Calculated properties

Y(OH)3 (R3c); DFT (PBE); calculated energy gap: 4.33 eV
Gd(OH)3·H2O (P21); r2SCAN+rVV10; magnetization M: 0.00 Bohr magnetons per atom
NaAg2AlF6 (R-3); r2SCAN meta-GGA; cell volume per atom: 12.4 Å3/atom
K2PdAs2 (Cmcm); r2SCAN meta-GGA; cell volume per atom: 29.3 Å3/atom